Computed values

When Ti₈Fe₃Ag in P4/mmm, no. 123 is calculated with DFT (PBEsol), the formation enthalpy is -0.23 eV atom⁻¹.

We ran r2SCAN meta-GGA on Ti4Pd in I4/mmm and found that its formation enthalpy is -0.24 eV atom⁻¹.

When Ag₆Ge₂O₇ in P2₁, no. 4 is calculated with HSE06 hybrid DFT, the calculated lowest direct band-gap energy E_dir is 1.417 eV.

We ran DFT-LDA on MgAl2Se4 in Aem2 (remark: doubtful: it includes the strain energy of another functional's geometry) and found that its total-energy difference E − E(ordered I4̄) is 18.30 meV/atom.